First-principles data

| Compound | System | Theory | Remark | Nuclear quadrupole coupling constant C_Q of ⁷¹Ga [MHz] | Electric field gradient asymmetry parameter |
|---|---|---|---|---|---|
| underdense amorphous InGaZnO4 of density 5.53 g/cm³ | Ga atom (bonded to 4 O; 3.67 Å from the defect) at interstitial H (charge +1; as a hydroxyl; nearest metals Zn at 2.4 Å, In at 2.6 Å, In at 2.7 Å, Ga at 2.9 Å and In at 3.4 Å) | DFT (r2SCAN) | such values missed their lab check; a learned potential made the glass; includes a lasting rearrangement of the glass | 10.6 | 0.48 |